First-principles data

crystal & symmetry & system & measured & theory & remark & result \\
\hline
W$_5$MoAl$_2$ & No. 115 & - & - & r2SCAN & - & atomic volume 15.3 A^3/atom \\
Zr$_2$AgIn & No. 123 & - & - & WC & - & atomic volume 20.2 A^3/atom \\
CaNiRuSi2 & I-4m2 & - & - & HSE06 & - & elastic stiffness coefficient c$_{33}$ 185.9 GPa; elastic stiffness coefficient c$_{44}$ 84.34 GPa; Hill-averaged Poisson ratio 0.219; polycrystalline P-wave velocity 6.681 km/s; speed of sound (shear waves, polycrystal) 4.006 km/s; Debye temperature from elastic wave velocities 525.6 K \\
GaAl5N3As3 & P3m1 & - & - & PBEsol & - & softest optical mode frequency at q = 0 (negative if unstable) 43.70 cm^-1 \\
Pb2Si3C4Ge & I-4m2 & - & - & HSE06 & - & mean density of states in a window of roughly ±0.2 eV centred on E$_F$ 0.051 states/eV per atom \\
Rb$_2$MnSnS$_4$ & No. 121 & - & - & r2SCAN+rVV10 & - & magnetic moment per atom 0.00 μB per atom \\
CaAl$_2$Te$_4$ & No. 66 & - & - & PBEsol & - & direction-averaged hole mass m$_h$ (harmonic mean) 0.439 m₀; G$_{Hill}$ 16.68 GPa; VRH Young's modulus 42.16 GPa; Hill-averaged Poisson ratio 0.264; polycrystalline P-wave velocity 3.323 km/s; speed of sound (shear waves, polycrystal) 1.881 km/s \\
Ni2CuAg5 & P2/m & - & - & EAM (force field) & - & atomic volume 15.3 A^3/atom \\
Sr$_2$HgO$_3$ & No. 166 & - & - & PBEsol & doubtful: two programs disagree under PBEsol & effective mass of electrons 0.61 m₀ \\
CoNi & Pm-3m & - & - & HISS & without LO-TO splitting & ω$_{max}$(Γ) 260 cm^-1 \\
Zr$_3$S$_4$Te$_2$ & No. 156 & - & - & rVV10 & - & elastic stiffness coefficient c$_{33}$ 41.73 GPa; elastic stiffness coefficient c$_{44}$ 9.67 GPa; Hill-averaged Poisson ratio 0.254 \\
Au$_2$CuSn & No. 123 & - & - & r2SCAN+SOC & - & mean density of states in a window of roughly ±0.2 eV centred on E$_F$ 0.297 states/eV per atom; average Fermi velocity 10.63 10⁵ m/s \\
Ti$_3$Ru & No. 71 & - & - & HSE06 & - & atomic volume 15.6 A^3/atom \\
Y$_3$RuAl$_3$Si$_2$ & No. 189 & - & - & r2SCAN & - & mean density of states in a window of roughly ±0.2 eV centred on E$_F$ 0.306 states/eV per atom \\
Y$_6$Co$_4$NiPd & No. 139 & -1.2% uniaxial strain along [100] & - & HSE06 & - & mean density of states in a window of roughly ±0.4 eV centred on E$_F$ 0.434 states/eV per atom; electron spin polarization in an energy window around E$_F$ 16.87 %; maximum local spin moment 1.585 μ_B; E$_{strain}$ 1.078 meV/atom; stress along the uniaxial loading direction (positive for tension) -1.478 GPa \\
LiCrSe$_2$ & No. 160 & - & - & PBEsol+SOC & - & maximum local spin moment 2.977 μ_B; magnitude of the largest atomic orbital magnetic moment 0.003 μ_B \\
Zr$_2$Pt$_2$GaSb & No. 122 & +2.4% uniaxial strain along [110], other dimensions held & - & PBEsol & doubtful & mean electronic dielectric constant ε$_∞$ 18.06; n$_{avg}$ (long-wavelength limit, mean over directions) 4.250 \\
V$_6$WMo & No. 38 & - & - & PBEsol & - & mean density of states in a window of roughly ±0.2 eV centred on E$_F$ 1.317 states/eV per atom; G$_{Hill}$ 50.72 GPa; VRH Young's modulus 141.4 GPa; Hill-averaged Poisson ratio 0.394; polycrystalline P-wave velocity 5.684 km/s; speed of sound (shear waves, polycrystal) 2.378 km/s \\
Sn$_2$Ge$_4$SeTe$_5$ & No. 156 & - & - & PET-MAD-S 1.6 (machine-learned potential) & - & atomic volume 28.9 A^3/atom \\
Nb2Ru3In & P4/mmm & - & - & PET-MAD-S 1.6 (machine-learned potential) & without LO-TO splitting & ω$_{max}$(Γ) 227 cm^-1 \\
MnAlSn & No. 62 & +0.8% biaxial strain in the (001) plane & - & HSE06 & without LO-TO splitting & ω$_{max}$(Γ) 395 cm^-1 \\
PtTe & No. 131 & - & - & rev-vdW-DF2 & doubtful & average Fermi velocity 3.326 10⁵ m/s \\
Hf$_2$RuSi$_2$ & No. 71 & - & - & PBEsol & - & bulk modulus K 191 GPa \\
CsAlSi & No. 194 & - & - & r2SCAN+D3(BJ) & - & theoretical energy gap 0.27 eV \\
BaSrCu$_3$O$_5$ & No. 38 & - & - & r2SCAN & - & ΔE$_f$ -1.62 eV atom⁻¹ \\
CsVSe$_3$ & No. 20 & - & - & PBEsol+DMFT & - & largest long-lived d-shell local moment in the paramagnetic state 0.067 μ_B; largest instantaneous d-electron local moment 1.786 μ_B; quasi-particle mass in units of the bare band mass 1.057 \\
Li$_2$CdSnSe$_2$Te$_2$ & No. 5 & - & - & TPSS & - & effective mass of electrons 0.16 m₀ \\
In4AlP4As & Imm2 & +1.5% biaxial strain in the (010) plane & - & PET-OMAD-S (machine-learned potential) & - & E$_{strain}$ 4.233 meV/atom; average in-plane stress (tensile positive) 1.829 GPa \\
hexagonal gallium monosulfide & - & +3.38% shear strain between [1-100] and [11-20] & unstrained GaS (β, P63/mmc): highest zone-centre phonon = 360.6 cm⁻¹ (single crystal, 298 K, A1g, highest Raman-active mode, Raman scattering) & PBEsol+D3 & without LO-TO splitting & ω$_{max}$(Γ) 371 cm^-1 \\
MoWSi$_2$C$_4$ & No. 156 & - & - & PET-OMAD-S (machine-learned potential) & - & bulk modulus K 227 GPa \\
Cs$_3$Li$_2$I$_5$ & No. 44 & - & - & PBEsol & - & ΔE$_f$ -1.58 eV atom⁻¹ \\
CdSnS$_2$ & No. 123 & on the lattice of CdPbS2 & - & MS-PBEl & - & mean density of states in a window of roughly ±0.2 eV centred on E$_F$ 0.161 states/eV per atom; average Fermi velocity 6.592 10⁵ m/s \\